DFT results

crystal & symmetry & system & theory & remark & result \\
\hline
BaMgO2 & Pnma & - & DFT-HSE06 & doubtful & directional harmonic mean hole mass ⟨1/mh*⟩⁻¹ 1.322 m₀ \\
Si2N2O & Cmc21 & Se substituting for O, 1 in 12 & DFT-HSE06 & - & calculated largest energy gap near the Fermi level 5.970 eV; calculated occupied-unoccupied gap 5.970 eV \\
RuBiSb & P21/c & (100) surface, 11.4 Å film & DFT-PBEsol & - & surface energy 1.00 J m⁻² \\
ClCr2ISe2 & Pmm2, #25 & atomically thin sheet, 2 monolayers & r2SCAN+rVV10 & - & cleavage energy Ecl 0.28 J m⁻² \\
AlAs4BGa2 & Cm, #8 & (010) face, t_film = 5.7 Å & HISS & doubtful: it includes the strain energy of another functional's geometry & surface energy 0.83 J m⁻² \\
ScInW2O8 & P-3m1 & - & SCAN & - & median optical transition energy E_med 7.234 eV \\
HfN2Ta & P-3m1, #164 & point defect Sn_Hf, 1 in every 9 substituted & PET-OMAD-S (machine-learned potential) & - & substitutional energy 4.55 eV \\
Al2AuSc3 & P4/mmm, #123 & (110) face, t_film = 12.0 Å & DFT-r2SCAN & - & electron work function 3.93 eV \\